DFT results

| crystal | symmetry | functional | sum of the 0 K compliance matrix elements S11 and S12 [1/TPa] | elastic compliance S13 at 0 K [1/TPa] | elastic compliance S33 at 0 K [1/TPa] |
|---|---|---|---|---|---|
| MgAl2Se4 | R-3m | r2SCAN+rVV10 | 8.09 | -2.21 | 23.7 |